Calculated properties

Q: What does transition-state theory on ωB97M-V//r²SCAN+rVV10 give for the reaction O-H* + Hf(MeCp)2Me2 → O-Hf(MeCp)Me2* + MeCpH (Hf(MeCp)2Me2 = dimethylbis(methylcyclopentadienyl)hafnium) at a full inhibitor layer of (dimethylamino)trimethylsilane (bound by SiMe3(NMe2) + H* → SiC3H9* + C2H7N; 2.5 per nm²) on amorphous HfO2 with 6.7 OH per nm² (1.19 nm² cell, gas at 10 Pa) (remark: not checked against measurements; from a constrained structure, not a true saddle; one patch of a glass that a learned potential made; with estimated vibrations)?
A: The log10(k/s⁻¹) from the adsorbed state at 250 °C is -25.6.

Q: What does transition-state theory on rev-vdW-DF2//r²SCAN+rVV10 give for the reaction [C5H7O2]* + WCl5 → Cl* + [C5H7O2]WCl4 at a full inhibitor layer of acetylacetone (enol) (bound by Hacac + NH2* → C5H7O2* + NH3; 3.4 per nm²), less one molecule per cell, on NH₂/NH-terminated amorphous Si₃N₄ (4.3 NH₂/nm², 4.3 NH/nm²) (surface cell area 1.16 nm², p = 10 Pa) (remark: not checked against measurements; its edge-sharing tetrahedra may be unusually reactive; one patch of a glass that a learned potential made; the slab has a lower form; with estimated vibrations)?
A: The log10(k/s⁻¹) from the adsorbed state at 400 °C is -12.9.

Q: What does transition-state theory on optB88-vdW//r²SCAN+rVV10 give for the reaction [C4H9S]* + Ru(chd)(CO)3 → [C4H9S]Ru(chd)(CO)2* + CO (Ru(chd)(CO)3 = tricarbonyl(1,3-cyclohexadiene)ruthenium) at a full inhibitor layer of butanethiol (bound by BuSH → C4H9S* + ½ H2; 5.7 per nm²) on bare (0001) face of ruthenium (surface cell area 1.57 nm², p = 10 Pa) (remark: not checked against measurements; from a constrained structure, not a true saddle; with estimated vibrations)?
A: The log10(k/s⁻¹) from the adsorbed state at 250 °C is -50.7.

Q: What does transition-state theory on rev-vdW-DF2//r²SCAN+rVV10 give for the reaction Ru(tmm)(CO)3 → Ru(tmm)(CO)2* + CO (Ru(tmm)(CO)3 = tricarbonyl(trimethylenemethane)ruthenium) at a full inhibitor layer of CF3COOH (bound by CF3COOH + OH* → C2O2F3* + H2O; 3.4 per nm²) on amorphous SiO2 with 4.1 OH per nm² (1.45 nm² cell, gas at 10 Pa) (remark: not checked against measurements; an unconfirmed saddle; one patch of a glass that a learned potential made; the slab has a lower form; with estimated vibrations)?
A: The log10(k/s⁻¹) from the adsorbed state at 250 °C is -9.9.

Task: estimate the transition-state theory on rev-vdW-DF2//r²SCAN+rVV10 result for the reaction [C3H7O]* + Mo(CO)6 → [C3H7O]Mo(CO)5* + CO at a full inhibitor layer of isopropanol (bound by iPrOH → C3H7O* + ½ H2; 4.0 per nm²) on bare W(110) (1.48 nm² cell, gas at 10 Pa) (remark: not checked against measurements; from a constrained structure, not a true saddle; the top may be a constrained point on the way into the layer; with estimated vibrations).
Answer: log10(k/s⁻¹) from the adsorbed state at 250 °C -8.3

Task: estimate the transition-state theory on rev-vdW-DF2//r²SCAN+rVV10 result for the reaction [C5H7O2]* + Mo(NtBu)2(NMe2)2 → NMe2* + [C5H7O2]Mo(NtBu)2(NMe2)* (Mo(NtBu)2(NMe2)2 = bis(tert-butylimido)bis(dimethylamido)molybdenum) at a full inhibitor layer of acetylacetone (enol) (bound by Hacac + OH* → C5H7O2* + H2O; 3.6 per nm²), less one molecule per cell, on a-Al₂O₃ slab with 7.2 surface OH per nm² (surface cell area 1.11 nm², p = 10 Pa) (remark: not checked against measurements; a lower path may exist; crowded by its periodic images; one patch of a glass that a learned potential made; the slab has a lower form; with estimated vibrations).
Answer: log10(k/s⁻¹) from the adsorbed state at 250 °C -18.4

Q: What does transition-state theory on optB88-vdW//r²SCAN+rVV10 give for the reaction [C2H5O]* + Ru(EtCp)2 → EtCp* + [C2H5O]Ru(EtCp) (Ru(EtCp)2 = bis(ethylcyclopentadienyl)ruthenium) at a full inhibitor layer of ethanol (bound by EtOH → C2H5O* + ½ H2; 4.7 per nm²) on bare (111) face of copper (surface cell area 1.48 nm², p = 10 Pa) (remark: not checked against measurements; from a constrained structure, not a true saddle; with estimated vibrations)?
A: The log10(k/s⁻¹) from the adsorbed state at 250 °C is -5.5.